Simulation summary

Task: estimate the r²SCAN result for MnTi₄Zr in C2/m (remark: metallic, and in good metals electrons carry most of the heat).
Answer: ratio of bulk to shear moduli (K/G) 2.00, longitudinal wave velocity 6.13 km s⁻¹, S-wave velocity V_S 3.36 km s⁻¹, Debye velocity 3.74 km s⁻¹, Debye temperature (Θ_D) 435 K and glass limit of κ_lat 1.1 W/(m·K)

Q: What does r2SCAN shifted to the HSE06 gap give for RhCoRbSe₃ in P2₁/m?
A: The computed offset of the absorption onset above the band gap is 0.18 eV, the threshold energy for direct absorption of 10 per micrometer is 2.02 eV and the theoretical maximum power conversion efficiency of a 0.5 μm thick solar cell from direct absorption is 20.9 %.

Q: What does r²SCAN give for CuPd₂La in Pnma?
A: The mean imaginary dielectric constant ε₂ due to interband transitions at wavelengths of 800 to 2500 nm is 31.

Q: What does r2SCAN shifted to the HSE06 gap+SOC give for Rb2K3InPb8 in R-3m?
A: The n(0) is 5.47, the ion-clamped dielectric constant is 30.0, the index of refraction at 589 nm is 2.77, the birefringence in the long-wavelength limit is 1.551, the double refraction for 589 nm light is 1.372 and the threshold energy for direct absorption of 1 per micrometer is 0.42 eV.

Q: What does r2SCAN+rVV10 give for MoZnTeO₆ in P2₁2₁2?
A: The size of the Mo NMR quadrupolar coupling C_Q is 5.11 MHz, the max. NQR freq. (Mo) is 1.44 MHz, the main component V_zz of the EFG tensor at Te is -49.7 ×10²¹ V/m² and the asymmetry parameter of the electric field gradient at Te is 0.60.

Q: What does r2SCAN+U give for PaNiCu₂O₆ in C2/c?
A: The magnetic moment per atom is 0.00 Bohr magnetons per atom.

Task: estimate the HSE result for Y4TeSe3 in P63/mmc.
Answer: computed E_g 0.00 eV

Q: What does r²SCAN give for Pd₂IrMg₃La₃ in P-62m?
A: The CIE L* is 76, the a* coordinate in CIELAB color space is 11, the CIELAB b* (+ yellow, − blue) is 5 and the metric chroma C*_ab is 12.

Task: estimate the r²SCAN result for Pt₈Rh₃Ni₂ in P-1.
Answer: magnetic moment per atom 0.52 Bohr magnetons per atom

Q: What does r²SCAN give for Ni₂YBaP₂ in P-3m1?
A: The imaginary part of the interband dielectric function at 0.5 eV is 34, the imaginary part of the interband dielectric function at 0.75 eV is 29, the imaginary part of the interband dielectric function at 1 eV is 14, the imaginary part of the interband dielectric function at 1.25 eV is 15, the imaginary part of the interband dielectric function at 1.5 eV is 17 and the imaginary part of the interband dielectric function at 2 eV is 8.7.

Q: What does r2SCAN+SOC give for K₄RbH₅ in C2/m?
A: The valence-band spin splitting Δ_v is 0.00 meV, the VB spin-splitting coefficient α is 0.00 eV Å, the CB spin splitting is 0.00 meV and the conduction-band spin-splitting coefficient α is 0.00 eV Å.

Q: What does r²SCAN give for Zr2IrGa in P21/m?
A: The elastic constant C44 is 92.6 GPa, the elastic constant C55 is 49.3 GPa, the elastic constant C66 is 91.5 GPa, the elastic constant C15 is 31.3 GPa, the elastic constant C25 is -5.5 GPa and the elastic constant C35 is 1.3 GPa.